According to r2SCAN, a-ZrTiBiO$_x$ (Zr:Ti:Bi = 56:33:11) (remark: a learned potential made the glass) has a total dielectric constant (electronic + ionic) of 25.2.
According to r2SCAN, amorphous boron yttrium aluminum oxide (Y/(B+Y+Al) = 0.27, Al/(B+Y+Al) = 0.08) (remark: a learned potential made the glass) has a total dielectric constant (electronic + ionic) of 8.01.